Simulation summary

CCSD(T)//ωB97X-D3(BJ) gives the gas-phase dissociative electron attachment e⁻ + InMe2(OH2) → InMe2⁻ + H2O (remark: not checked against measurements) a thermochemical threshold energy at 0 K of -1.03 eV.

CCSD(T)//ωB97X-D3(BJ) gives the gas-phase dissociative electron attachment e⁻ + BMeCl → BCl + CH3⁻ (remark: not checked against measurements) a thermochemical threshold energy at 0 K of 2.55 eV.

B2GP-PLYP-D3(BJ)//ωB97X-D3(BJ) predicts that the electron-induced heterolytic cleavage GeCl2Br2 → GeCl2Br⁺ + Br⁻ in the gas phase (remark: not checked against measurements) has a thermochemical threshold energy at 0 K of 8.23 eV.

PBE0-D3(BJ)//ωB97X-D3(BJ) predicts that the electron-induced loss of a singly charged hydrogen cation from gas-phase InH3(C2H4) leaving neutral InH2(C2H4) and 2 free electrons (remark: not checked against measurements) has a thermochemical threshold energy at 0 K of 16.41 eV.

B2GP-PLYP-D3(BJ)//ωB97X-D3(BJ) predicts that the gas-phase dissociative electron attachment e⁻ + GeH3(iBu) → GeH2(iBu)⁻ + H (remark: not checked against measurements) has a thermochemical threshold energy at 0 K of 2.09 eV.

PBE0-D3(BJ)//ωB97X-D3(BJ) gives the gas-phase dissociative electron attachment e⁻ + NHEt → C2H5 + NH⁻ (parent molecule: ethylaminyl radical) (remark: not checked against measurements) a thermochemical threshold energy at 0 K of 3.11 eV.

B2GP-PLYP-D3(BJ)//ωB97X-D3(BJ) gives the gas-phase dissociative electron attachment e⁻ + AlH(OMe) → AlH + OCH3⁻ (remark: not checked against measurements) a thermochemical threshold energy at 0 K of 2.00 eV.

B2GP-PLYP-D3(BJ)//ωB97X-D3(BJ) gives the gas-phase dissociative electron attachment e⁻ + nPrCOOH → CH3CH2CHC(O)OH + H⁻ (parent molecule: butyric acid) (remark: not checked against measurements) a thermochemical threshold energy at 0 K of 3.38 eV.